Computed values

| formula | system | method | remark | shortest oxygen–aluminum distance, from the molecule to the surface [angstrom] | Δz of the precursor's Mo from the undisturbed layer's top heavy atom, positive above it [angstrom] | Bader charge of the adsorbate [e] |
|---|---|---|---|---|---|---|
| amorphous Al2O3 film surface with an areal OH density of 7.2/nm² | Mo(CO)6 adsorbed on a full inhibitor layer of isopropanol (bound by iPrOH + OH* → C3H7O* + H2O; 3.6 per nm²), in-plane cell area 1.11 nm² | r2SCAN+rVV10 | one patch of a glass that a learned potential made; the slab has a lower form | 3.13 | 2.3 | -0.03 |